Calculated properties

1. polar o-phase (Pca21) ZrO2 (011) film with 8 layers of metal ions and vacuum on both sides, polar along c, 1×2 lateral cell, O²⁻ excess on the positive face and equal deficit on the negative face, each 1 per 76 Å²: one-shot HSE06 on r2SCAN+rVV10 orbitals and geometries (remark: not checked against measurements; rough, as the bare film leaves this phase) energy change from the bare film (per pair of charges put on the faces, negative if favorable) 2.735 eV